DFT results

rev-vdW-DF2 gives the decomposition of surface-bound MoO2Cl2 to surface-bound MoOCl2 and oxygen adatom on Mo(321) (remark: this method missed its lab check; it probably has a faster way to split) an activation energy (Ea) relative to the adsorbed reactant state of 0.28 eV and an energy of the activated complex relative to the reactant in the gas phase of -5.89 eV.
r2SCAN+rVV10//rev-vdW-DF2 gives the conversion of Ta(CH3C(CH2)CH3)I4* to TaI4* plus CH3C(CH2)CH3* on the Al3Ta(110) slab terminated by aluminum (remark: the same calculation in rev-vdW-DF2 missed its lab check; close to its periodic image, so may depend on the cell's size) an activation energy (Ea) relative to the adsorbed reactant state of 0.40 eV.